{"compound": "Fe-Ga-Al compound FeGa4Al", "space_group": "#140", "method": "OFR2", "mean density of states in a window of roughly ±0.4 eV centred on EF [states/eV per atom]": 0.506, "spin polarization near the Fermi level [%]": -29.27, "maximum spin magnetic moment on a single atom [μ_B]": 1.088}
{"compound": "L12 uranium trialuminide", "system": "neutral interstitial H atom (H_i), 32-atom supercell", "method": "HSE06", "mean density of states in a window of roughly ±0.4 eV centred on EF [states/eV per atom]": 0.334, "total spin magnetic moment of the cell [μ_B]": 0.000, "maximum spin magnetic moment on a single atom [μ_B]": 2.364}